DFT results

r2SCAN meta-GGA predicts that the (111) surface of Y3Ir (space group Pnma) has a work function of 2.93 eV.

r2SCAN meta-GGA gives the (1 2 3) facet of FeMo₅Ta₆ (space group No. 71) a work function of 4.63 eV.

r2SCAN meta-GGA gives the (1 1 1) facet of CuZr₂Ge₄ (space group No. 63) a work function of 4.23 eV.

r2SCAN meta-GGA predicts that the (1 1 2) facet of MoThC₂ (space group No. 62) has a work function of 3.54 eV.